{"formula": "PbNb2S6", "sg": "P-31m", "case": "on the lattice of PbRu2S6", "xc": "PBEsol+DMFT", "largest local d moment surviving at long times in the paramagnet [μ_B]": 0.209, "largest instantaneous d-electron local moment [μ_B]": 1.680, "quasiparticle mass enhancement 1/Z": 1.152}
{"formula": "YCr2AlO6", "sg": "#146", "case": "R3 order with 50% unlike pairs", "xc": "PBEsol+DMFT", "remark": "not the ground state", "largest local d moment surviving at long times in the paramagnet [μ_B]": 2.948, "largest instantaneous d-electron local moment [μ_B]": 3.084}